Calculated properties

Within r2SCAN+rVV10, the band of the Si-O stretch of O bonded to Hf and Si (mixed with the Hf-O stretch of O bonded to Hf and Si; one mode per cell) at the reacting site before the step O-HfI3* + NH3 → O-HfI2(NH2)* + HI (earlier: HfI4 binds at O-H and loses I as HI) on α-cristobalite SiO2(101) with a single-silanol density of 4.9 nm⁻² (supercell cross-section 1.6 nm²) is found to have a mean length of the stretching bonds of 1.622 Å, a Cartesian force constant between the bond's two atoms (along the bond) of 22.3 eV/Å² and a share of the named motion in the band of 51 %.
Within r2SCAN+rVV10, the band of the O-H stretch of hydrogen-bonded OH bonded to two Al (the higher in wavenumber of 2 such; 2 modes per cell) at the reacting site after the step O-H* + MoOCl4 → O-MoOCl3* + HCl on hydroxylated α-Al2O3(0001), with 15.3 bridging OH per nm² (1.4 nm² cell) (remark: the product may have lower forms) is found to have a mean length of the stretching bonds of 0.963 Å, a Cartesian force constant between the bond's two atoms (along the bond) of 47.2 eV/Å² and a hydrogen-bond length from H to Cl or O of 2.08 Å.
Within r2SCAN+rVV10, the band of the Hf-Cl stretch of Cl bonded to Hf (one mode per cell) at the reacting site after the step O-H* + O-HfCl3* → (O)2HfCl2* + HCl (earlier: HfCl4 binds at O-H and loses Cl as HCl; one surface proton had also moved) on hydroxylated m-HfO2(001) (7.6 μ-OH per nm²) (supercell cross-section 1.1 nm²) (remark: the product may have lower forms) is found to have a mean length of the stretching bonds of 2.359 Å and a Cartesian force constant between the bond's two atoms (along the bond) of 13.2 eV/Å².